formula  case  method  remark  quadrupole coupling C_Q of ¹⁷O [MHz]
a-InGaZnO₄ (cooling rate 3 K/ps)  O atom (bonded to 2 In and 1 Ga; 3.83 Å from the defect) at interstitial H (charge -1; as a hydroxyl; nearest metals Ga at 2.4 Å, In at 2.7 Å, Ga at 2.7 Å, In at 2.9 Å and Ga at 3.2 Å)  LAK on r2SCAN geometries  such values missed their lab check; a learned potential made the glass; it may ionize in a larger cell; metals trap two of the electrons, and in HSE06 such forms are almost never as stable as charge +1  4.45